First-principles data

We ran rVV10 on a 2D sheet of Ge3 I8 Sn1 in #166 (3-layer) and found that its ⟨d_NN⟩ is 3.070 Å, its height difference Δz between the highest and lowest atoms is 17.60 Å and its average layer-to-layer distance is 6.968 Å.
We ran DFT-PBEsol on the (11-20) face of Ag1 Ru1 in #187 (slab thickness = 6.7 Å) and found that its ⟨d_NN⟩ is 2.538 Å, its distance between the top and bottom atomic planes of the slab is 5.735 Å and its minimum distance between any two atoms is 2.373 Å.
When the (1 0 0) face of Hf1 N1 Nb1 O3 in #4 (slab thickness = 5.0 Å) is calculated with DFT (r2SCAN), the ⟨d_NN⟩ is 1.947 Å, the distance between the top and bottom atomic planes of the slab is 4.239 Å and the minimum distance between any two atoms is 1.843 Å.
We ran DFT-PBEsol on the (11-20) face of C1 In2 S1 in #160 (slab thickness = 3.8 Å) and found that its ⟨d_NN⟩ is 2.203 Å, its distance between the top and bottom atomic planes of the slab is 2.191 Å and its minimum distance between any two atoms is 2.110 Å.